First-principles data

BaSrNF (R3m, No. 160)
functional: DD-r2SCANH
computed minimum direct band gap: 3.585 eV

CdSn3Se4 (P4/mmm, No. 123)
functional: HSE03
bulk modulus B0: 53 GPa

In2SSe2 (Imm2, No. 44)
functional: DFT-LDA
volume: 26.3 Å³/atom

SrMg2N2 (P-3m1, No. 164), uniaxial strain ε = +1.5% along [1-100]
functional: r2SCAN meta-GGA
volume: 14.5 Å³/atom

VTa5Pt2 (P-4m2)
functional: r2SCAN meta-GGA
D(E) averaged from about 0.2 eV below to about 0.2 eV above EF: 0.845 states/eV per atom
degree of spin polarisation around EF: 16.44 %
largest local spin magnetic moment μ_spin: 1.219 μB

LiLuTe2 (P3m1, No. 156)
functional: PET-OMat-S (machine-learned potential)
volume: 30.7 Å³/atom

MgMoRu2 (P4/mmm, No. 123)
functional: PET-OMat-S (machine-learned potential)
remark: without LO-TO splitting
ω_max(Γ): 334 cm-1

LaNi3Cu2 (P6/mmm, No. 191)
functional: r2SCAN meta-GGA
lattice parameter a: 5.049 Å
c: 3.926 Å
crystal density: 8.467 g/cm^3
mean nearest-neighbor separation: 2.524 Å

Mn2FeAl (P4/mmm, No. 123)
functional: HISS
remark: doubtful: it relaxed to a cell whose proportions differ from the given one's by over 8%; without LO-TO splitting
ω_max(Γ): 301 cm-1

BaPtGa3 (I4mm, No. 107)
functional: SevenNet-l3i5 (machine-learned potential)
bulk modulus B0: 56 GPa

MnRh2Al3 (P4/mmm), +1% biaxial strain in the (110) plane
functional: r2SCAN meta-GGA
min. optical phonon freq. at Γ (imag. as negative): 111.9 cm-1

In2Sn2BiSb (P-4m2, No. 115)
functional: r2SCAN+rVV10+SOC
volume: 32.4 Å³/atom

MoCdInF6 (P312, No. 149)
functional: r2SCAN meta-GGA
volume: 18.2 Å³/atom

HfTa3Si2 (Fmm2)
functional: PET-OMat-S (machine-learned potential)
min. optical phonon freq. at Γ (imag. as negative): 104.5 cm-1

SrCaMgAsP (Cmc21, No. 36)
functional: GLLB-SC
computed energy band gap: 2.35 eV

La3Ga2 (I4/mmm, No. 139), ε_biax = +1.5% in the (001) plane
functional: HSEsol
min. optical phonon freq. at Γ (imag. as negative): 41.81 cm-1

Ge2SSe3 (Pm)
functional: r2SCAN meta-GGA
remark: doubtful: it includes the strain energy of another functional's geometry
ΔEf: -0.17 eV/atom

Mg3Ir2PtIn3 (P-62m)
functional: MS-PBEl
D(E) averaged from about 0.2 eV below to about 0.2 eV above EF: 0.444 states/eV per atom

Ta3Si4 (I4/mmm, No. 139)
functional: r2SCAN+rVV10+SOC
volume: 15.0 Å³/atom

KAg2SbSe4 (I-42m, No. 121), ε_biax = +1% in the (100) plane
functional: r2SCAN meta-GGA
remark: without LO-TO splitting
ω_max(Γ): 248 cm-1

Ti4BN3 (Pm-3m), on the lattice of Hf4BN3
functional: PET-OMAD-S (machine-learned potential)
min. optical phonon freq. at Γ (imag. as negative): -68.09 cm-1

MgLu2GeO6 (R3, No. 146)
functional: r2SCAN+D3(BJ)-ATM
one-third of the trace of the high-frequency dielectric tensor: 3.851
zero-frequency electronic refractive index (directional average): 1.962
optical anisotropy Δn (ne − no): -0.042

Li2CdI4 (P-42m, No. 111), ε_biax = +2.4% in the (001) plane
functional: DFT-LDA
static dielectric constant κ: 5.9

NaIn2I3 (Immm, No. 71), ε_biax = -3% in the (010) plane
functional: HSE06 hybrid DFT
computed minimum direct band gap: 2.349 eV